| Crystal | Case | Functional | Remark | Result |
|---|---|---|---|---|
| gas-phase formation of RhI(CO)4 and H2 from RhH(CO)4 and HI by protonolysis | - | ωB97M-V//ωB97X-D3(BJ) | this method missed its lab check on activation energies | 298 K activation enthalpy for the singlet channel measured from the separated-reactant asymptote 111.1 kJ/mol |
| the gas-phase ligand exchange TaBr5 + SiH2Cl2 → TaBr4Cl + SiH2BrCl | - | PBE0-D3(BJ)//ωB97X-D3(BJ) | not checked against measurements | 298 K activation enthalpy for the singlet channel measured from the separated-reactant asymptote 57.3 kJ/mol |
| the gas-phase ligand exchange SiH(CH3)3 + Si2H6 → SiH2(CH3)2 + CH3SiH2SiH3 | - | PBE0-D3(BJ)//ωB97X-D3(BJ) | not checked against measurements | 298 K activation enthalpy for the singlet channel measured from the separated-reactant asymptote 272.2 kJ/mol |
| the gas-phase reaction AlH2(tBu) → AlH3 + Me2C=CH2 | - | ωB97M-V//PBE0-D3(BJ) | this method missed its lab check | ΔH‡ (298 K), one step 117.0 kJ/mol; single-step Gibbs free energy barrier at 298 K and 1 bar 123 kJ/mol; single-step Gibbs free energy barrier at 500 K and 1 bar 126 kJ/mol; single-step Gibbs free energy barrier at 700 K and 1 bar 128 kJ/mol |
| gas-phase reaction SiCl(CH3)3 + SiH3NHSiH3 → Si(CH3)3(N(SiH3)2) + HCl | second reactant: a molecular model of an imide bridge; surface modeled: silicon nitride | CCSD(T)//ωB97X-D3(BJ) | not checked against measurements | 298 K activation enthalpy for the singlet channel measured from the separated-reactant asymptote 123.6 kJ/mol |
| gas-phase reaction Y(iPr)3 → YH(iPr)2 + propene | - | CCSD(T)//PBE0-D3(BJ) | not checked against measurements; the saddle lies below the separated products | ΔH‡ (298 K), one step 56.4 kJ/mol |
| gas-phase reaction BCl2(OMe) → BHCl2 + HCHO | - | ωB97M-V//PBE0-D3(BJ) | not checked against measurements | ΔH‡ (298 K), one step 277.7 kJ/mol; single-step Gibbs free energy barrier at 298 K and 1 bar 279 kJ/mol; single-step Gibbs free energy barrier at 500 K and 1 bar 280 kJ/mol; single-step Gibbs free energy barrier at 700 K and 1 bar 280 kJ/mol |
| gas-phase reaction SiH3(NMe2) + NH3 → SiH2(NH2)(NMe2) + H2 | - | ωB97M(2)//PBE0-D3(BJ) | not checked against measurements; the barrier from the reactants' complex may be much higher | one-step enthalpic barrier at 298 K, measured from the isolated reactants 151.7 kJ/mol |